DFT results

compound, space group, case, theory, remark, result
BaCrS2, P4/nmm, -, PBEsol, -, electronic DOS in a window of about ±0.2 eV centered on the Fermi energy 0.153 states/eV per atom; spin polarisation near the Fermi level 56.72 %; largest atomic spin magnetic moment 3.206 μ_B
ordered Sn0.5Ge0.5S0.5Se0.5, P2_1/m, -, LDA (VWN), doubtful, electron effective mass m* 0.33 mₑ
CrB4, Pnnm, "(001) facet, film 4.2 angstroms in thickness", PBEsol, -, magnetic moment 0.16 μ_B/atom
ZnNi4Sc5, P4/mmm, -, r2SCAN, -, a 3.178 Å; c-axis lattice parameter 15.99 Å; mass per unit volume 5.397 g/cm³; mean nearest-neighbour (NN) spacing 2.741 Å; shortest interatomic distance d_min 2.717 Å
Co3Ru3Ta2, P4mm, "Pt_Co (next to 4 Co, 4 Ru and 4 Ta), 1 out of 12", r2SCAN, -, substitution energy -1.28 eV
CdZn3S2Se2, Cm, "(010) surface, 7.9 Å film", SOGGA, -, E_vac − E_CBM 3.90 eV
Nb3TiC2N2, R3m, "v_N^0 (next to 3 Nb and 3 Ti), 32-atom host supercell, chemical potentials taken from the elemental phases", PET-MAD-S 1.6 (machine-learned potential), -, ΔEf 2.07 eV
TaTi2Ge6, C222, -, PET-OMAD-S (machine-learned potential), -, E_f -0.45 eV/atom
Ta4Nb5Rh, P4/mmm, "(101) surface, 9.6 Å film", HISS, -, workfunction 3.62 eV
spinel VMg2O4, -, "Ge_Mg, 1 out of 8", HSE06, -, electronic DOS in a window of about ±0.4 eV centered on the Fermi energy 0.000 states/eV per atom; total spin magnetic moment of the cell 6 μ_B; largest atomic spin magnetic moment 1.581 μ_B
RuSrGe3, I4mm, -, WC, -, calculated bandgap energy 0.00 eV
Sc2Pd3Au4, C2/m, -, HSE12, -, average volume per atom 16.9 Å^3/atom
Ga4Zn7Ag, P-3m1, "v_Zn^0 (site 2 of 4), 48-atom host supercell, chemical potentials taken from the elemental phases", HSE06, doubtful: it includes the strain energy of another functional's geometry, ΔEf 0.42 eV
BaCaCu2Si2, P-3m1, "neutral Si-on-Cu antisite, 24-atom cell, from the pure elements", LDA, doubtful: it includes the strain energy of another functional's geometry, ΔEf -1.27 eV
La2Ag3InAl4, P-4m2, "Mg substituting for Ag (5-fold site), 1 in 12", HSE06, -, substitution energy 0.70 eV
LuAlO3, Imma, "Si substituting for Al, 1 in 8", r2SCAN, -, substitution energy 4.33 eV